RhCd2 [P4/mmm], (111) surface, sites: 1 / RPA, on RPBE's structures (remark: relaxed again to a volume 9% larger than its try's) / RPA adsorption energy of OH: 0.15 eV
Mg2ZnO3 [P-3m1] / derived from r²SCAN, and from the RPA on the lowest face (on RPBE's orbitals, with r²SCAN's relaxation) / KIc (Griffith, RPA): 0.71 MPa √m